First-principles data

Mg3Cd2HgSe6 [P3m1, #156]; PET-MAD-S 1.6 (machine-learned potential); Hill shear modulus 16.89 GPa; Young's modulus (Voigt–Reuss–Hill average) 45.35 GPa; elastic stiffness constant C11 71.88 GPa; elastic stiffness constant C12 38.59 GPa; elastic stiffness constant C13 33.46 GPa; elastic stiffness constant C33 76.78 GPa
SiRu2O6 [P-31m, #162]; HSEsol; cell volume per atom 9 Å^3/atom
ScAu4Zn3 [P4/mmm, #123], on the lattice of TiAu4Zn3; r²SCAN; average nearest-neighbour interatomic distance 2.729 Å; avg. NN distance at the Sc site (8 neighbors) 2.794 Å
Si6GeC5 [P31m], +1.5% shear strain between [1-100] and [0001]; r²SCAN; lowest optical phonon frequency at Γ (imaginary shown as negative) 192.0 cm-1
MoSe3 [Imma, #74]; LDA; cell volume per atom 22 Å^3/atom
Ga2Al3O8 [C2/m, #12], -1% biaxial strain in the (010) plane; TASK; average DOS within approximately ±0.4 eV of the Fermi level 0.369 states/eV per atom
Ti2Pt [I4/mmm]; HISS+SOC; average DOS within approximately ±0.2 eV of the Fermi level 0.375 states/eV per atom; average Fermi velocity 7.306 10⁵ m/s
Sr2CoZnO2Se2 [P3m1, #156], -1.5% uniaxial strain along [11-20]; HSE06 (remark: not the ground state); calculated energy band gap 2.6 eV
Al2SiS [I-42d, #122]; GGA-PBEsol; elastic stiffness constant C13 52.48 GPa; elastic stiffness constant C33 103.0 GPa; elastic stiffness constant C44 42.73 GPa; ν (Hill average) 0.293; isotropic aggregate VP 7.168 km s⁻¹; transverse elastic wave velocity in the polycrystal 3.879 km s⁻¹
YGaCO [P63mc, #186]; r²SCAN; low-frequency dielectric constant 19
ZnC4H4Se4 [C2]; MACE-MPA-0 (machine-learned potential); cell volume per atom 19 Å^3/atom
HfPbSe3Te [P3m1, #156]; rVV10; average DOS within approximately ±0.2 eV of the Fermi level 0.310 states/eV per atom; Hill shear modulus 11.57 GPa; Young's modulus (Voigt–Reuss–Hill average) 31.00 GPa; elastic stiffness constant C11 76.63 GPa; elastic stiffness constant C12 26.06 GPa; elastic stiffness constant C13 17.75 GPa
CuSc4AlTe8 [P-42m, #111], on the lattice of CuIn4AlTe8; HSE06 (remark: without LO-TO splitting); highest-frequency Γ mode without LO–TO splitting 315 cm-1
ZnSnBi2 [I-42d, #122], -1.5% uniaxial strain along [001]; r²SCAN+SOC; average DOS within approximately ±0.2 eV of the Fermi level 0.114 states/eV per atom; elastic strain energy 0.790 meV per atom; uniaxial stress (+ tensile, − compressive) -0.471 GPa
K4IBrCl2F4 [Amm2]; SevenNet-0 (machine-learned potential); compression modulus 17 GPa
Ga4N2PAs [P3m1, #156]; GGA-PBEsol; ΔHf -0.2 eV/atom